DFT results

Task: estimate the transition-state theory on r²SCAN+rVV10 result for the reaction Si-O + HCl → Si-Cl + H-O of one molecule with one Si-O bond in borophosphosilicate glass with three B and two P to 14 Si (modelled as Si28B6P4O75) (at one 1.6 Å bond picked for a low product, with the attacked Si bonded to 4 O, and the leaving O to 1 B and 1 Si at an angle of 140° to the bond) (remark: not checked against measurements; the glass is a bond-switching model; rough, as the saddle's unstable mode wasn't resolved; no tunnelling or back reaction).
Answer: log₁₀ A (pre-exponential factor A in s⁻¹, with zero-point correction, 25 °C) 11.1, log10 rate coefficient (s⁻¹, molecule already at the bond, 400 °C) -2.7, log10 of the number of reactions per bond per second at 400 °C when equilibrated with the gas at 1 bar -6.9, log₁₀ A (pre-exponential factor A in s⁻¹, with zero-point correction, 400 °C) 11.6, log10 rate coefficient (s⁻¹, molecule already at the bond, 900 °C) 3.5 and log10 of the number of reactions per bond per second at 900 °C when equilibrated with the gas at 1 bar -1.7